DFT results

crystal & space group & functional & result \\
\hline
SnRh2Sc3 & P4/mmm, No. 123 & r²SCAN & electrons per atom (filled shells, Sn 5p) 3.0; band centre from the Fermi level (filled shells, Sn 5p) -3.12 eV \\
Al6Zn3La2 & P-62m, No. 189 & r²SCAN & electrons per atom (filled shells, Al 3p) 2.4; band centre from the Fermi level (filled shells, Al 3p) -2.99 eV \\
AuGdBaS3 & Cmcm, No. 63 & r²SCAN & electrons per atom (filled shells, Ba 5p) 6.0; band centre from the valence band top (filled shells, Ba 5p) -12.73 eV; electrons per atom (filled shells, Gd 5d) 1.9; electrons per atom (filled shells, Gd 4f) 7.1; band centre from the valence band top (filled shells, Gd 4f) -4.62 eV; electrons per atom (filled shells, Au 5d) 9.6 \\
Rh3Nb & P6_3/mmc, No. 194 & r²SCAN & electrons per atom (filled shells, Nb 4d) 4.0; band centre from the Fermi level (filled shells, Nb 4d) -2.99 eV; electrons per atom (filled shells, Rh 4d) 8.2; band centre from the Fermi level (filled shells, Rh 4d) -3.05 eV \\
Gd3La13O24 & C2, No. 5 & r²SCAN & electrons per atom (filled shells, La 5d) 1.2; band centre from the valence band top (filled shells, La 5d) -1.65 eV; electrons per atom (filled shells, La 4f) 0.2; band centre from the valence band top (filled shells, La 4f) -0.78 eV; electrons per atom (filled shells, Gd 5d) 1.2; band centre from the valence band top (filled shells, Gd 5d) -1.61 eV \\
SnGaInO5 & P2/m, No. 10 & r²SCAN & electrons per atom (filled shells, O 2p) 5.0; band centre from the valence band top (filled shells, O 2p) -2.16 eV \\
Ga2InPd2Sc & P-3m1, No. 164 & r²SCAN & electrons per atom (filled shells, In 5p) 2.0; band centre from the Fermi level (filled shells, In 5p) -3.76 eV; electrons per atom (filled shells, Ga 4s) 1.2; band centre from the Fermi level (filled shells, Ga 4s) -6.73 eV; electrons per atom (filled shells, Ga 4p) 2.2; band centre from the Fermi level (filled shells, Ga 4p) -3.35 eV \\
Cs3LaNp2Te6 & C2/m & r²SCAN+rVV10 & electrons per atom (filled shells, Np 5f) 4.2; band centre from the valence band top (filled shells, Np 5f) -0.49 eV; electrons per atom (filled shells, Te 5s) 1.7; band centre from the valence band top (filled shells, Te 5s) -10.43 eV; electrons per atom (filled shells, Te 5p) 4.7; band centre from the valence band top (filled shells, Te 5p) -1.91 eV \\
Sc6Te2S & C2/m, No. 12 & r²SCAN & electrons per atom (filled shells, S 3p) 4.7; band centre from the Fermi level (filled shells, S 3p) -5.64 eV \\
NpTlSbO6 & Imma, No. 74 & r²SCAN+U & electrons per atom (filled shells, O 2p) 4.7; band centre from the valence band top (filled shells, O 2p) -2.20 eV \\
C8H2Cl2N2O2 & Pnma, No. 62 & r²SCAN+rVV10 & electrons per atom (filled shells, N 2p) 3.5; band centre from the valence band top (filled shells, N 2p) -3.95 eV; electrons per atom (filled shells, Cl 3p) 5.0; band centre from the valence band top (filled shells, Cl 3p) -3.67 eV \\
AuPd2Mg3 & P4/mmm, No. 123 & r²SCAN & electrons per atom (filled shells, Pd 4d) 9.7; band centre from the Fermi level (filled shells, Pd 4d) -3.17 eV; electrons per atom (filled shells, Au 5d) 9.8; band centre from the Fermi level (filled shells, Au 5d) -5.16 eV \\